Computed values

MnCuGa intermetallic (P-62m) / PBEsol / average volume per atom: 13 Å3/atom
Pb6Te3SeS2 (Pmmm) / r²SCAN+rVV10 / average volume per atom: 31 Å3/atom